Computed values

According to SCAN, InAlPSb (space group R3m) has a DOS near E$_{F}$ (about ±0.2 eV) of 0.038 states/eV per atom.